Computed values

r2SCAN+rVV10 predicts that a gain peak (mostly the O-H stretch of hydrogen-bonded OH bonded to Si) in the infrared difference spectrum (after less before, reacting groups only, field normal to the surface, 20 cm-1 line width) of the step O-HfCl2(OH)* + H2O → O-HfCl(OH)2* + HCl (earlier: HfCl4 binds at O-H and loses Cl as HCl, then H2O replaces the grafted group's Cl with OH, releasing HCl) on α-cristobalite SiO₂(101) surface with 4.9 single silanol groups per nm² (1.6 nm² cell) (remark: such values missed their lab check in r2SCAN+rVV10; the product may have lower forms) has a harmonic wavenumber of 3359 cm-1.